Simulation summary

DD-r2SCAN gives a bromine atom occupying an oxygen lattice site (Br(O)) in monoclinic HfO2 (P2_1/c) (O sublattice position coordinated by 3 Hf atoms, mean separation 2.08 Å, total spin magnetization 0 μB (charge state +1), 1 μB (charge state 0)) a ΔQ (+1/0) of 2.51 amu^½ Å and a maximum displacement of any atom between the q = +1 and q = 0 geometries of 0.18 angstrom. r2SCAN+rVV10 gives the reaction F* + H* → HF(g) (recombinative desorption) at the two atoms of one dimer (Ge-F and Ge-H) on Si(001)-(2×1) with no spectator adsorbates around the reaction site (surface cell area 2.36 nm²) (remark: not checked against measurements) a reaction energy including product desorption of 1.65 eV, a ΔE(ads. products), pre-desorption reaction energy of 1.34 eV and an energy cost of desorbing the gaseous product from the surface of 0.30 eV. r²SCAN gives antipolar orthorhombic (Pbca) ZrO2 with Sn on 3.12% of cation sites and uncompensated O vacancies on 3.12% of O sites (0 GPa, Zr31SnO62 quasirandom supercell, single configuration) (remark: not checked against measurements) an energy difference from the polar Pca2_1 phase, E − E(Pca2_1) of 0.3 meV per formula unit. DD-r2SCAN gives a vacancy of O in α-quartz SiO2 (P3221) (in its lowest form at each charge) (remark: not checked against measurements) a defect relaxation volume for q = 0 of -9.9 Å^3, a dE_f/dε for biaxial strain in the (001) plane, tension positive, q = 0 of 35 meV/%, a lowest slope of formation energy vs. tensile strain among defect orientations, uniaxial stress along [100], charge 0 of 1 meV/% and a strain derivative of the defect formation energy for uniaxial stress along [100] (tensile strain positive), charge state 0, maximum over defect orientations of 44 meV/%.